{"compound": "Ge–Ge scission by HF in aqueous media (germanium modeled as the GeF3–GeH3 cluster)", "system": "3 additional explicit water molecules, 1 M etchant, associative mechanism", "method": "ωB97M-V/C-PCM//B3LYP-D4", "remark": "this method missed its lab check", "ΔG(separated reactants → reactant complex) at 25 °C [kJ mol⁻¹]": 29.5, "relative Gibbs energy of the intermediate adduct (25 °C, separated reactants taken as zero) [kJ mol⁻¹]": 16.4, "Gibbs energy of the second transition state relative to the separated reactants (Ge-O forms, Ge-Ge breaks and H transfer, 25 °C) [kJ/mol]": 184.4, "Gibbs energy ΔG of the post-reactive complex relative to the reactants at infinite separation (25 °C) [kJ mol⁻¹]": 24.4}
{"compound": "the aqueous cleavage of the Si-O bond of Si(OH)-O at a corner of the prism Si6O9, on the edge between its two triangles, whose other corners bear H (a cluster model of SiO2) by OH⁻", "system": "3 further explicit waters, etchant at 1 mol/L, associative path", "method": "ωB97M-V/SMD//B3LYP-D4", "remark": "this method missed its lab check", "ΔG(separated reactants → reactant complex) at 25 °C [kJ mol⁻¹]": -30.2, "relative Gibbs energy of TS1 (Si-O bond forming and H transfer, 25 °C, separated reactants taken as zero) [kJ mol⁻¹]": 37.0, "relative Gibbs energy of the intermediate adduct (25 °C, separated reactants taken as zero) [kJ mol⁻¹]": -12.3, "Gibbs energy of the Si–O cleavage transition state (TS2) at 25 °C measured from the reactants at infinite separation [kJ mol⁻¹]": 21.0, "Gibbs energy ΔG of the post-reactive complex relative to the reactants at infinite separation (25 °C) [kJ mol⁻¹]": -33.4}
{"compound": "the aqueous cleavage of the Si-Si bond of Si(SiH3)2(OH)-SiH3 (a cluster model of silicon) by HF2⁻", "system": "2 further explicit waters, etchant at 1 mol/L, associative path", "method": "ωB97M-V/SMD//B3LYP-D4", "remark": "this method missed its lab check", "ΔG(separated reactants → reactant complex) at 25 °C [kJ mol⁻¹]": 18.3, "ΔG(separated reactants → TS1) for Si-F formation with 2 H transfers at 25 °C [kJ mol⁻¹]": 54.6, "Gibbs free energy of the first intermediate (adduct) relative to the separated reactants at 25 °C [kJ mol⁻¹]": 31.4, "free energy of the Si–Si cleavage transition state TS2 at 25 °C relative to the reactants at infinite separation [kJ mol⁻¹]": 73.3, "relative free energy of the bond-cleaved second intermediate bearing a new group on its center (25 °C, sum of isolated reactants set to zero) [kJ mol⁻¹]": 65.2, "Gibbs energy ΔG of the post-reactive complex relative to the reactants at infinite separation (25 °C) [kJ mol⁻¹]": -98.8}
{"compound": "aqueous cleavage of the In-N bond of [In(OH)3-NH2]⁻ (a cluster model of InN in an alkali) by acid hydrolysis with H3O⁺", "system": "with 3 extra water molecules treated explicitly, 1 mol L⁻¹ etchant, via hydrolysis", "method": "LC-ωPBE-D3(BJ)/SMD//B3LYP-D4", "remark": "this method missed its lab check; includes the metal's uptake of water; the metal may hold too few waters", "ΔG(separated reactants → reactant complex) at 25 °C [kJ mol⁻¹]": -113.5, "free energy barrier to In–N bond breaking measured from the isolated reactants at 25 °C [kJ mol⁻¹]": -69.0, "Gibbs energy ΔG of the post-reactive complex relative to the reactants at infinite separation (25 °C) [kJ mol⁻¹]": -98.0}
{"compound": "the aqueous cleavage of the Si-N bond of Si(OH)F2-NHSiH3 (a cluster model of silicon nitride) by H3PO4", "system": "3 further explicit waters, etchant at 1 mol/L, associative path", "method": "LC-ωPBE-D3(BJ)/SMD//B3LYP-D4", "remark": "this method missed its lab check", "ΔG(separated reactants → reactant complex) at 25 °C [kJ mol⁻¹]": 20.6, "G_rel of the 1st TS (forming Si–O bond, 25 °C, zero at separated reactants) [kJ mol⁻¹]": 25.9, "Gibbs free energy of the first intermediate (adduct) relative to the separated reactants at 25 °C [kJ mol⁻¹]": 15.6, "TS2 free energy referenced to the free reactants (H-transfer step, T = 25 °C) [kJ mol⁻¹]": 27.2, "Gibbs free energy of the second intermediate (adduct) relative to the separated reactants at 25 °C [kJ mol⁻¹]": -1.2, "Gibbs energy ΔG of the post-reactive complex relative to the reactants at infinite separation (25 °C) [kJ mol⁻¹]": -27.8}
{"compound": "the aqueous cleavage of the Si-O bond of Si(OSiH3)3-OSiH3 (a cluster model of SiO2) by HF", "system": "3 further explicit waters, etchant at 1 mol/L, associative path", "method": "ωB97M-V/C-PCM//B3LYP-D4", "remark": "this method missed its lab check", "ΔG(separated reactants → reactant complex) at 25 °C [kJ mol⁻¹]": 38.6, "relative Gibbs energy of TS1 (Si-F bond forming and H transfer, 25 °C, separated reactants taken as zero) [kJ mol⁻¹]": 77.7, "Gibbs free energy of the first intermediate (adduct) relative to the separated reactants at 25 °C [kJ mol⁻¹]": 75.3, "Gibbs free energy of the second intermediate (adduct) relative to the separated reactants at 25 °C [kJ mol⁻¹]": 54.9, "Gibbs energy ΔG of the post-reactive complex relative to the reactants at infinite separation (25 °C) [kJ mol⁻¹]": 36.8}
{"compound": "aqueous Si-Ge oxidation by CH3CO3H (SiGe cluster model: SiH2(GeH3)-GeH3)", "system": "concerted oxidation with 3 additional explicit waters, etchant concentration 1 mol L⁻¹", "method": "PBE0-D3(BJ)/SMD//B3LYP-D4", "remark": "this method missed its lab check", "ΔG(separated reactants → reactant complex) at 25 °C [kJ mol⁻¹]": 20.8, "Gibbs energy of the transition state relative to the separated reactants (Si-O forms, Ge-O forms, Si-Ge breaks, O-O breaks and H transfer, 25 °C) [kJ/mol]": 104.9, "Gibbs energy ΔG of the post-reactive complex relative to the reactants at infinite separation (25 °C) [kJ mol⁻¹]": -385.0}
{"compound": "Si-N bond scission by aqueous H3PO4 in Si(NH2)3-NHSi(NH2)3 (a model cluster for Si3N4)", "system": "3 additional explicit water molecules, 1 M etchant, associative mechanism", "method": "ωB97M-V/C-PCM//B3LYP-D4", "remark": "this method missed its lab check", "ΔG(separated reactants → reactant complex) at 25 °C [kJ mol⁻¹]": -3.4, "G_rel of the 1st TS (forming Si–O bond, 25 °C, zero at separated reactants) [kJ mol⁻¹]": 14.7, "Gibbs free energy of the first intermediate (adduct) relative to the separated reactants at 25 °C [kJ mol⁻¹]": -49.6, "TS2 free energy referenced to the free reactants (H-transfer step, T = 25 °C) [kJ mol⁻¹]": -2.8, "Gibbs free energy of the second intermediate (adduct) relative to the separated reactants at 25 °C [kJ mol⁻¹]": -27.9, "Gibbs energy ΔG of the Si–N bond-breaking transition state TS3 at 25 °C referenced to infinitely separated reactants [kJ mol⁻¹]": -23.8}
{"compound": "the aqueous cleavage of the Si-O bond of SiH-O at a corner of the cage Si4O6, whose other corners bear H (a cluster model of hydrogen silsesquioxane) by H3PO4", "system": "3 further explicit waters, etchant at 1 mol/L, associative path", "method": "LC-ωPBE-D3(BJ)/SMD//B3LYP-D4", "remark": "this method missed its lab check", "ΔG(separated reactants → reactant complex) at 25 °C [kJ mol⁻¹]": 30.8, "relative Gibbs energy of the intermediate adduct (25 °C, separated reactants taken as zero) [kJ mol⁻¹]": 38.5, "ΔG_TS2 (Si-O breaking + 2 H transfers, T = 25 °C, relative to the free reactants) [kJ mol⁻¹]": 37.2, "Gibbs energy ΔG of the post-reactive complex relative to the reactants at infinite separation (25 °C) [kJ mol⁻¹]": -54.2}
{"compound": "Si nitride Si-N bond cleavage by H2F3⁻ (Si(NHSiH3)2F-NHSiH3 cluster, aqueous phase)", "system": "3 additional explicit water molecules, 1 M etchant, associative mechanism", "method": "r²SCAN-D4/SMD//B3LYP-D4", "remark": "this method missed its lab check", "ΔG(separated reactants → reactant complex) at 25 °C [kJ mol⁻¹]": 20.4, "relative Gibbs energy of TS1 (Si-F bond forming and H transfer, 25 °C, separated reactants taken as zero) [kJ mol⁻¹]": 33.2, "Gibbs free energy of the first intermediate (adduct) relative to the separated reactants at 25 °C [kJ mol⁻¹]": -0.5, "Gibbs energy ΔG at 25 °C of transition state 2 (4 hydrogen transfers) referenced to infinitely separated reactants [kJ mol⁻¹]": 2.5, "Gibbs free energy of the second intermediate (adduct) relative to the separated reactants at 25 °C [kJ mol⁻¹]": -11.5, "Gibbs free energy change for forming the third intermediate (adduct) from the isolated reactants at 25 °C [kJ mol⁻¹]": -16.3}
{"compound": "HF-facilitated reaction of water with SiH3-Br that breaks the Si–Br bond in aqueous solution", "system": "3 additional explicit water molecules, 1 M etchant, associative mechanism", "method": "ωB97M-V/SMD//B3LYP-D4", "remark": "this method missed its lab check", "ΔG(separated reactants → reactant complex) at 25 °C [kJ mol⁻¹]": 28.4, "relative Gibbs energy of the intermediate adduct (25 °C, separated reactants taken as zero) [kJ mol⁻¹]": 13.8, "ΔG_TS2 (Si-Br breaking + 2 H transfers, T = 25 °C, relative to the free reactants) [kJ mol⁻¹]": 17.3, "Gibbs energy ΔG of the post-reactive complex relative to the reactants at infinite separation (25 °C) [kJ mol⁻¹]": -8.8}
{"compound": "the aqueous cleavage of the Si-O bond of Si(OH)3-OGe(OH)3 (a cluster model of SiGe's oxide) by H3PO4", "system": "3 further explicit waters, etchant at 1 mol/L, associative path", "method": "LC-ωPBE-D3(BJ)/SMD//B3LYP-D4", "remark": "this method missed its lab check", "ΔG(separated reactants → reactant complex) at 25 °C [kJ mol⁻¹]": 14.8, "G_rel of the 1st TS (forming Si–O bond, 25 °C, zero at separated reactants) [kJ mol⁻¹]": 63.8, "relative Gibbs energy of the intermediate adduct (25 °C, separated reactants taken as zero) [kJ mol⁻¹]": 45.0, "ΔG‡ of the second TS (Si–O scission with H transfer, 25 °C) measured from the separated reactants [kJ mol⁻¹]": 56.3, "Gibbs energy ΔG of the post-reactive complex relative to the reactants at infinite separation (25 °C) [kJ mol⁻¹]": 17.1}
{"compound": "wet-etch step in which water, with the help of HF(aq), cleaves the B-O bond of B(OH)2-OSi(OH)3 (model cluster for borosilicate glass)", "system": "3 additional explicit water molecules, 1 M etchant, associative mechanism", "method": "PBE0-D3(BJ)/SMD//B3LYP-D4", "remark": "this method missed its lab check", "ΔG(separated reactants → reactant complex) at 25 °C [kJ mol⁻¹]": 13.5, "G_rel of the 1st TS (forming B–O bond, 25 °C, zero at separated reactants) [kJ mol⁻¹]": 52.6, "relative Gibbs energy of the intermediate adduct (25 °C, separated reactants taken as zero) [kJ mol⁻¹]": 40.5, "ΔG_TS2 (B-O breaking + 3 H transfers, T = 25 °C, relative to the free reactants) [kJ mol⁻¹]": 51.7, "Gibbs energy ΔG of the post-reactive complex relative to the reactants at infinite separation (25 °C) [kJ mol⁻¹]": 17.4}
{"compound": "the aqueous cleavage of the Si-Ge bond of SiH(SiH3)2-GeH3 (a cluster model of SiGe) by water", "system": "3 further explicit waters, in pure water, direct path with no adduct", "method": "PBE0-D3(BJ)/SMD//B3LYP-D4", "remark": "this method missed its lab check", "ΔG(separated reactants → reactant complex) at 25 °C [kJ mol⁻¹]": 23.0, "Gibbs free energy change from the isolated reactants to the first transition state, where the silicon–oxygen bond forms and the silicon–germanium bond breaks, at 25 °C [kJ mol⁻¹]": 132.6, "Gibbs energy of the first intermediate relative to the separated reactants (with the bond broken and a new group on the center, 25 °C) [kJ/mol]": 134.3, "relative free energy of the bond-cleaved second intermediate bearing a new group on its center (25 °C, sum of isolated reactants set to zero) [kJ mol⁻¹]": 109.7, "free energy of the third transition state (2 hydrogen transfers) relative to the isolated reactants at 25 °C [kJ mol⁻¹]": 106.6, "Gibbs energy ΔG of the post-reactive complex relative to the reactants at infinite separation (25 °C) [kJ mol⁻¹]": -3.9}
{"compound": "aqueous cleavage of the Si-O bond of Si(OH)3-OB(OH)3⁻ (a cluster model of borosilicate glass) by water (helped by H3PO4)", "system": "3 additional explicit water molecules, 1 M etchant, associative mechanism", "method": "ωB97M-V/SMD//B3LYP-D4", "remark": "this method missed its lab check", "ΔG(separated reactants → reactant complex) at 25 °C [kJ mol⁻¹]": -17.6, "relative Gibbs energy of TS1 (Si-O bond forming and H transfer, 25 °C, separated reactants taken as zero) [kJ mol⁻¹]": 43.3, "Gibbs free energy of the first intermediate (adduct) relative to the separated reactants at 25 °C [kJ mol⁻¹]": 43.1, "Gibbs energy ΔG at 25 °C of transition state 2 (2 hydrogen transfers) referenced to infinitely separated reactants [kJ mol⁻¹]": 57.1, "Gibbs free energy of the second intermediate (adduct) relative to the separated reactants at 25 °C [kJ mol⁻¹]": 37.9, "Gibbs energy ΔG of the Si–O bond-breaking transition state TS3 at 25 °C referenced to infinitely separated reactants [kJ mol⁻¹]": 38.4}
{"compound": "Ge–H cleavage of GeH(GeH3)2-H by OH⁻ (germanium cluster model, aqueous)", "system": "explicit solvation by 6 extra waters, 1 molar etchant, direct channel, not via an adduct", "method": "LC-ωPBE-D3(BJ)/SMD//B3LYP-D4", "remark": "this method missed its lab check", "ΔG(separated reactants → reactant complex) at 25 °C [kJ mol⁻¹]": 28.2, "ΔG of the intermediate vs. separated reactants (bond broken, new group bound to the center, 25 °C) [kJ mol⁻¹]": 120.1, "TS2 free energy referenced to the free reactants (H-transfer step, T = 25 °C) [kJ mol⁻¹]": 122.8, "Gibbs energy ΔG of the post-reactive complex relative to the reactants at infinite separation (25 °C) [kJ mol⁻¹]": 26.3}